DFT results

VASP (PBE) run on Sb impurity in Cu at 300 °C finished: solute-vacancy binding energy = 0.511 eV, exchange barrier = 0.443 eV, activation energy of the solute's diffusion = 1.40 eV, log10 of the solute's D in cm²/s = -14.34
PBEsol run on Si-doped Al (dilute limit, +0.7 GPa, 190 °C) (remark: positive pressure is hydrostatic tension) finished: solute-vacancy binding energy = 0.0610 eV, solute's relaxation volume = -2.75 Å³, attempt frequency = 2.34 THz
PBEsol run on Tl-doped Cu (dilute limit, −1.5 GPa, 250 °C) (remark: positive pressure is hydrostatic tension) finished: solute-vacancy binding energy = 0.418 eV, exchange barrier = 0.299 eV, solute's relaxation volume = 11.5 Å³
VASP (PBE) run on Tl in Ag at 370 °C and +0.9 GPa (remark: positive pressure is hydrostatic tension) finished: solute-vacancy binding energy = 0.166 eV, attempt frequency = 1.16 THz, log10 of the solute's D in cm²/s = -11.30
VASP (PBE) run on Sb in Ir at 700 °C and +0.5 GPa (remark: positive pressure is hydrostatic tension) finished: solute-vacancy binding energy = 0.486 eV, solute's relaxation volume = 5.28 Å³, attempt frequency = 2.13 THz, log10 of the solute's D in cm²/s = -18.36
Our DFT code (LDA) run on In impurity in Rh at 300 °C finished: solute-vacancy binding energy = 0.252 eV, exchange barrier = 0.837 eV, solute's relaxation volume = 4.91 Å³, log10 of the solute's D in cm²/s = -33.31
Our DFT code (LDA) run on In in Ag at 445 °C and −0.5 GPa (remark: positive pressure is hydrostatic tension) finished: solute-vacancy binding energy = 0.128 eV, exchange barrier = 0.526 eV, log10 of the solute's D in cm²/s = -15.12
PBEsol run on Sb-doped Rh (dilute limit, −1.5 GPa, 350 °C) (remark: positive pressure is hydrostatic tension) finished: solute-vacancy binding energy = 0.428 eV, exchange barrier = 0.887 eV, solute's relaxation volume = 5.52 Å³
VASP (PBE) run on Pb in Ag at 620 °C and −1.5 GPa (remark: positive pressure is hydrostatic tension) finished: solute-vacancy binding energy = 0.321 eV, exchange barrier = 0.308 eV, attempt frequency = 1.41 THz, log10 of the solute's D in cm²/s = -9.517
PBEsol run on Sb in Ag at 275 °C and +1.5 GPa (remark: positive pressure is hydrostatic tension) finished: solute-vacancy binding energy = 0.214 eV, exchange barrier = 0.493 eV, solute's relaxation volume = 6.74 Å³
VASP (PBE) run on In-doped Cu (dilute limit, +1.5 GPa, 430 °C) (remark: positive pressure is hydrostatic tension) finished: solute-vacancy binding energy = 0.279 eV, exchange barrier = 0.320 eV, activation energy of the solute's diffusion = 1.52 eV, log10 of the solute's D in cm²/s = -12.86
Our DFT code (LDA) run on Sn-doped Cu (dilute limit, +0.6 GPa, 350 °C) (remark: positive pressure is hydrostatic tension) finished: solute-vacancy binding energy = 0.452 eV, solute's relaxation volume = 10.2 Å³, attempt frequency = 3.41 THz, log10 of the solute's D in cm²/s = -16.27
VASP (PBE) run on Ga-doped Ag (dilute limit, −1.5 GPa, 380 °C) (remark: positive pressure is hydrostatic tension) finished: solute-vacancy binding energy = 0.0820 eV, solute's relaxation volume = -2.29 Å³, activation energy of the solute's diffusion = 1.43 eV, log10 of the solute's D in cm²/s = -13.12
Our DFT code (LDA) run on Ge in Cu at 550 °C and +0.4 GPa (remark: positive pressure is hydrostatic tension) finished: solute-vacancy binding energy = 0.316 eV, exchange barrier = 0.520 eV, log10 of the solute's D in cm²/s = -13.61
PBEsol run on Tl-doped Ir (dilute limit, +1.5 GPa, 800 °C) (remark: positive pressure is hydrostatic tension) finished: solute-vacancy binding energy = 0.615 eV, solute's relaxation volume = 6.06 Å³, attempt frequency = 1.98 THz
Our DFT code (LDA) run on Au in Al at 225 °C and +0.6 GPa (remark: positive pressure is hydrostatic tension) finished: solute-vacancy binding energy = 0.149 eV, exchange barrier = 0.527 eV, attempt frequency = 0.752 THz, log10 of the solute's D in cm²/s = -13.67
VASP (PBE) run on Zn in Ag at 750 °C and −1.5 GPa (remark: positive pressure is hydrostatic tension) finished: solute-vacancy binding energy = 0.0188 eV, solute's relaxation volume = -2.96 Å³, attempt frequency = 1.09 THz, log10 of the solute's D in cm²/s = -9.483
VASP (PBE) run on Zr impurity in Cu at 265 °C finished: solute-vacancy binding energy = 0.336 eV, attempt frequency = 4.63 THz, activation energy of the solute's diffusion = 1.45 eV, log10 of the solute's D in cm²/s = -15.75